[r²SCAN+rVV10] CdP4 (P21/c): calculated density = 3.85 g/cm^3, energy above the convex hull of competing phases = -30 meV atom⁻¹, cohesive energy Ec = 3.24 eV/atom [experimental value: density 3.9 g/cm³ (monoclinic)]